Simulation summary

When HfCl4 adsorbed on low-cristobalite SiO2(101) with a surface Si–H density of 4.9 nm⁻² (not dissociated, surface concentration 0.61E14 cm-2) is calculated with r2SCAN+rVV10, the shortest nonbonded distance from adsorbate Hf to surface O is 3.60 Å and the largest change in Hf-Cl bond length on adsorption is 0.010 Å.